{"formula": "atomistic model 2 of GeO2 on the (001) surface of germanium", "case": "Ge atom (bonded to 1 F at 1.73 Å, 2 O at 1.75 Å and 1 Ge at 2.43 Å; bonded to the added F; 0.9 Å into the amorphous GeO2 from the interface) at a Ge dangling bond (backed by two O and one Ge) with added F (charge 0; 1.7 Å into the amorphous GeO2 from the interface) in a stack", "xc": "HSE06 ΔSCF", "remark": "atoms' shifts narrowly missed their lab check; one small model of the interface", "defect-induced shift in the Ge 2p binding energy of the same atom [eV]": 0.43}